Computed values

| Compound | Space group | Case | Theory | Remark | Result |
|---|---|---|---|---|---|
| Si3N4 | - | primary knock-on silicon atom, β-Si3N4 crystal structure, CN = 4 (N), 182-atom box at 0 K, [0.23 0.03 -0.26 1] recoil, 60° from a direct hit on a bonded neighbour, N atom 3.4 Å downrange at a lateral offset of 1.2 Å, single run with E_PKA = 35.7 eV | r2SCAN molecular dynamics | - | distance of the struck atom from its site (at 38.14 fs) 3.40 Å; distance of the struck atom from its site (at 55.08 fs) 3.75 Å; distance of the struck atom from its site (at 83.48 fs) 3.95 Å; distance of the struck atom from its site (at 124.28 fs) 3.85 Å; distance of the struck atom from its site (at 186.68 fs) 3.43 Å; distance of the struck atom from its site (at 275.79 fs) 3.68 Å |
| ordered Si0.5Ge0.5 | F-43m | primary knock-on silicon atom, individual trajectory, 144-atom cell, T = 0 K, struck atom bound to 4 Ge atoms and given 15.7 eV of kinetic energy, directed about 3° from [111] and 3° from the direction of a bonding partner, Ge atom 2.4 Å forward along the recoil axis at a lateral offset of 0.1 Å | r2SCAN molecular dynamics | - | distance of the struck atom from its site (at 412.87 fs) 2.62 Å; distance of the struck atom from its site (at 621.26 fs) 0.29 Å; distance of the struck atom from its site (at 929.3 fs) 1.57 Å |
| SiC | P63mc | recoiling C atom, 4H polytype, on one of the polytype's inequivalent sites, bonded to 4 Si, 192-atom cell at 0 K, kicked about 3° off the line of one of its bonds, towards that neighbour, 3° from pointing at a bonded neighbour, 68° from the c axis, on a line that passes 0.1 Å from the Si atom 1.9 Å ahead, one trajectory after a recoil of 42.8 eV | r2SCAN molecular dynamics | - | distance of the struck atom from its site (at 2.15 fs) 0.55 Å; distance of the struck atom from its site (at 3.47 fs) 0.82 Å; distance of the struck atom from its site (at 5.03 fs) 0.96 Å; distance of the struck atom from its site (at 7.04 fs) 0.84 Å; distance of the struck atom from its site (at 11.04 fs) 0.40 Å; distance of the struck atom from its site (at 15.87 fs) 0.46 Å |
| Si | Fd-3m | primary knock-on silicon atom, struck atom bonded to 4 Si, 14.3 eV transferred, single event, 144 atoms per cell, 0 K, initial momentum along [0.83 -0.98 -1], 5° off the direction to a bonded atom, Si lying 2.4 Å downrange at a lateral offset of 0.2 Å | r2SCAN molecular dynamics | - | distance of the struck atom from its site (at 37.89 fs) 0.62 Å; distance of the struck atom from its site (at 56.49 fs) 0.29 Å; distance of the struck atom from its site (at 82.35 fs) 0.14 Å |
| HfO2 | - | recoiling Hf atom, monoclinic baddeleyite structure, axes a < b < c, β = 99°, bonded to 7 O, 192-atom cell at 0 K, kicked along [1 0.27 -0.19], 39° from pointing at a bonded neighbour, on a line that passes 0.9 Å from the O atom 4.3 Å ahead, one trajectory after a recoil of 11.9 eV | r2SCAN molecular dynamics | may be off, as a trajectory didn't conserve energy well | distance of the struck atom from its site (at 8.04 fs) 0.28 Å; distance of the struck atom from its site (at 14.78 fs) 0.50 Å; distance of the struck atom from its site (at 18.45 fs) 0.61 Å; distance of the struck atom from its site (at 29.7 fs) 0.90 Å; distance of the struck atom from its site (at 40.95 fs) 1.12 Å; distance of the struck atom from its site (at 63.45 fs) 1.40 Å |
| SiO2 | - | primary knock-on oxygen atom, α-quartz phase, one run, 15.7 eV primary knock-on atom with 2 bonds to Si, 180 atoms, T = 0 K, initial velocity along [0.1 0.09 -0.19 1] at 54° to one of its bond vectors, aimed 1.3 Å off the Si atom 1.0 Å ahead | r2SCAN molecular dynamics | - | distance of the struck atom from its site (at 27.39 fs) 2.22 Å; distance of the struck atom from its site (at 41.02 fs) 2.52 Å; distance of the struck atom from its site (at 62.54 fs) 3.02 Å; distance of the struck atom from its site (at 92.5 fs) 3.29 Å; distance of the struck atom from its site (at 141.25 fs) 3.24 Å; distance of the struck atom from its site (at 208.75 fs) 3.10 Å |
| MgO | Fm-3m | primary knock-on oxygen atom, individual trajectory, 184-atom cell, T = 0 K, struck atom bound to 6 Mg atoms and given 67.5 eV of kinetic energy, directed about 3° from [111] and 53° from the direction of a bonding partner, Mg atom 3.6 Å forward along the recoil axis at a lateral offset of 0.2 Å | r2SCAN molecular dynamics | - | distance of the struck atom from its site (at 313.99 fs) 2.76 Å |
| GaAs | F-43m | primary knock-on arsenic atom, struck atom bonded to 4 Ga, 15.7 eV transferred, single event, 144 atoms per cell, 0 K, initial momentum along [0.17 -1 0.01], 48° off the direction to a bonded atom, Ga lying 4.4 Å downrange at a lateral offset of 1.6 Å | r2SCAN molecular dynamics | - | distance of the struck atom from its site (at 6.57 fs) 0.41 Å; distance of the struck atom from its site (at 8.39 fs) 0.53 Å; distance of the struck atom from its site (at 12.16 fs) 0.75 Å; distance of the struck atom from its site (at 18.21 fs) 1.08 Å; distance of the struck atom from its site (at 27.2 fs) 1.52 Å; distance of the struck atom from its site (at 39.64 fs) 2.07 Å |